DFT results

Within DFT-PBE, InAlSb2 (space group #160) (under 4 GPa) is found to have a calculated minimum direct band gap of 0.668 eV.
Nb3CrC2N2 (space group #8) was studied in DFT-PBEsol, where its mean atomic volume equals 10.3 Å3/atom.